First-principles data

Formula	Symmetry	System	Functional	Remark	Result
clean (0001) surface of ruthenium	-	inhibitor layer of 1-hexene (bound by BuCHCH2 → C6H11* + ½ H2), inhibitor coverage 0.6 nm⁻² (molecules), 1.57 nm² cell	r²SCAN+rVV10	-	surface work function 4.50 eV
monoclinic HfO2	P21/c	interstitial Ni, charge -1, spin 1/2, about C1 symmetry, nucleus: Hf with 7 O at 2.10 to 2.29 Å and 1 Ni at 2.61 Å, 2.61 Å from the atom with the most spin	DD-PBE0 on HSE06 geometries	hardly checked against measurements for such a metal; this charge is never the stable one; the orbital term is left out, and may be large; the isotropic part lacks core polarization	¹⁷⁷Hf Fermi contact hyperfine interaction -15.0 MHz; axial part (A∥ − A$_{iso}$)/2 of the ¹⁷⁷Hf hyperfine tensor 0.59 MHz
a-Al$_{2}$O$_{3}$ with a surface OH coverage of 7.2 per nm²	-	Mo(CO)6 adsorbed on a full inhibitor layer of benzotriazole (bound by benzotriazole + OH* → C6H4N3* + H2O; 3.6 per nm²), less one molecule per cell,, slab cell with a surface area of 1.11 nm²	rev-vdW-DF2//r²SCAN+rVV10	not checked against measurements; includes a rearrangement of the surface; one patch of a glass that a learned potential made; the slab has a lower form	adsorption energy of the intact molecule, negative when bound -0.64 eV
titanium disilicide	Fddd	Al incorporated on the Ti sublattice, chemical potentials bounded by the elemental phases or spontaneous vacancy formation, competing compounds not considered	optB86b-vdW on r²SCAN geometries	not checked against measurements	dissolution energy of Al from bulk Al (Ti-rich) 3.01 eV; dissolution energy of Al from bulk Al (Si-rich) 1.36 eV